Simulation summary

## MgO (Fm-3m), Nb on Mg's site, charge +3, atom: Mg with 6 O at 2.02 to 2.19 Å, 3.1 Å from the defect
r²SCAN ΔSCF results
remark: such values missed their lab check, which had only other elements; the frozen core may make Mg's shifts 10 to 20% too large
binding-energy shift of the Mg 2p photoemission peak from its position in the defect-free material: 1.30 eV
initial-state component of the magnesium 2p XPS chemical shift, referenced to the defect-free host: 1.32 eV
final-state term of the Mg 2p CLS (referenced to the defect-free bulk): -0.02 eV